* ScTiCuGa intermetallic (P4mm): DFT (r2SCAN) formation energy from the elements -0.37 eV/atom
* SrSbH (R3m): PBEsol+D3 bulk modulus B 33 GPa
* CuSn3O4 (Pmm2): rVV10 bulk modulus B 36 GPa
* titanium iridium germanide TiIrGe (P6_3/mmc): DFT (PBEsol) formation energy from the elements -0.71 eV/atom
* La4As3Sb (Cmmm): DFT (PBEsol) Debye temperature derived from elastic moduli 264.3 K
* BeZn5SSe5 (Pm): DFT (PBEsol) lowest optical-branch frequency at the BZ center (negative for an imaginary mode) 49.41 cm-1, ε∞ (isotropic average) 6.959, long-wavelength index of refraction (isotropic average) 2.638
* NaRbK2OI2 (I4mm): hybrid DFT (HSE06) calculated Eg (direct) 2.480 eV
* In3AlPAs3 (R3m), uniaxial strain ∥ [1-100]: +3%: DFT (PBEsol) atomic volume 26.4 A^3/atom
* ZrZn5Ga intermetallic (P4/mmm): DFT (r2SCAN) near-Fermi-level density of states (DOS, window half-width ≈ 0.2 eV) 0.505 states/eV per atom
* CdAlSiN3 (P21), +3% biaxial strain in the (100) plane: DFT (PBEsol) (remark: without LO-TO splitting) top zone-centre optical mode 852 cm-1
* NbMo5 intermetallic (Cmmm): HSE03 atomic volume 15.8 A^3/atom
* lanthanum titanium niobium germanide La2TiNbGe2 (P-4m2), +2% (001) biaxial strain, out-of-plane dimension fixed: HISS (remark: without LO-TO splitting) top zone-centre optical mode 250 cm-1